Crystal & Space group & System & Functional & Remark & Result \\
\hline
Ca$_{5}$GeSe$_{6}$(131) & #12 & top layer Ca$_{5}$GeSe$_{6}$, then Ca$_{5}$GeSe$_{6}$ & r2SCAN+rVV10 & - & vertical relaxation of surface selenium (negative towards the centre of the slab) 0.02 Å; vertical relaxation of surface calcium (negative towards the centre of the slab) -0.07 Å; vertical relaxation of surface germanium (negative towards the centre of the slab) -0.20 Å \\
ordered Hf$_{0.5}$Zr$_{0.5}$O$_{2}$ & #7 & Ga$_\text{Hf}$-Ga$_\text{Hf}$ pair, an ordered alloy & r2SCAN meta-GGA & the host may rearrange around Ga_Hf–Ga_Hf(0) & complex binding energy (isolated defects minus complex) for Ga$_\text{Hf}^{×}$ + Ga$_\text{Hf}^{×}$ ⇌ (Ga$_\text{Hf}$–Ga$_\text{Hf}$)$^{×}$ 1.19 eV \\